compound; symmetry; theory; remark; net spin moment [μB/atom]
W4Ru6O27; C2/m, monoclinic; r²SCAN+U; the magnetic order is undecided; 0.07
SnGe2; P4_2/ncm, tetragonal; r²SCAN; -; 0.00
ordered MgSe0.6S0.4; R-3m, rhombohedral; r²SCAN+rVV10; -; 0.00
Ti3Mg3O8; C2/c, monoclinic; r²SCAN+U; -; 0.00
AgBa2C; C2/m, monoclinic; r²SCAN; -; 0.00
Ir2Sc2B; Pmc2_1, orthorhombic; r²SCAN; -; 0.00
KCuWS4; I-4; r²SCAN; -; 0.00
Al4GeO8; C2/m; HSE06; -; 0.00
V4Ga3Ge; P4/mmm; PBEsol; -; 0.00
Cu2Bi2O5; Iba2, orthorhombic; r²SCAN+rVV10; -; 0.00
AlRhSr; Imma, orthorhombic; r²SCAN; -; 0.00
MoVLiO6; Cm, monoclinic; r²SCAN+rVV10; -; 0.00
MnAl8B18; R-3m; r²SCAN; the magnetic order is undecided; 0.14
La3GaP4; R3m; r²SCAN+rVV10; -; 0.00
ScNiCuGa; F-43m; r²SCAN; -; 0.00
FeMn3Ge3; P4/nmm, tetragonal; r²SCAN; -; 0.92
CuYTeS; Pnma, orthorhombic; r²SCAN+rVV10; -; 0.00
IrWO5; Cc; r²SCAN+rVV10; the magnetic order is undecided; 0.00
SiTe3; I4/mcm, tetragonal; r²SCAN+rVV10; -; 0.00
FeMn2MoSm2Ge4; P-4m2, tetragonal; r²SCAN; 4f moments left out; 0.39
Cu3MnRh4O9; P-6m2; r²SCAN+U; the magnetic order is undecided; 0.00
CsCl-type RhMn; -; r²SCAN+rVV10; the magnetic order is undecided; 2.08
Tl2TeO6; Pbcn, orthorhombic; r²SCAN+rVV10; -; 0.00
RuO2; P42/mnm; r²SCAN+rVV10; -; 0.00